Computed values

formula; system; method; result
[Si(C2HO4)(OH)3(H2O)] species in an aqueous medium; "trigonal bipyramidal, singlet, ligand bound by 1 carboxyl O, protonated at carboxyl O; ligand, in any protonation state: oxalate"; ωB97M-V/SMD//B3LYP-D4 with no outer waters; "Wiberg bond order between silicon and the coordinated carboxyl oxygen 0.48; lowest Si–OH Wiberg bond index 0.73; maximum Si–OH Wiberg bond index 0.75; WBI(Si–OH₂) 0.33"
[Si(C7H5O3)(OH)3] species in an aqueous medium; "tetrahedral, singlet, ligand bound by 1 carboxyl O, protonated at phenolic O; ligand, in any protonation state: salicylate"; ωB97M-V/SMD//B3LYP-D4 with no outer waters; "Wiberg bond order between silicon and the coordinated carboxyl oxygen 0.59; lowest Si–OH Wiberg bond index 0.77; maximum Si–OH Wiberg bond index 0.78"